First-principles data

[optB86b-vdW] bilayer of α-In2Se3-type In2S3 (fourfold side down) on α-In2Se3-type In2S3 (fourfold side up) midway between AcBbA BcCaB and AcBbA CaAbC stacking, at 2 GPa vertical pressure, sites listed from the bottom up, capitals for anions (remark: not checked against measurements; a layer's own planes slip at some shifts, so it may keep its form only by symmetry): energy (enthalpy) relative to AcBbA BcCaB stacking = 42.11 meV per unit cell, spacing of the atomic planes bounding the van der Waals gap = 2.808 Å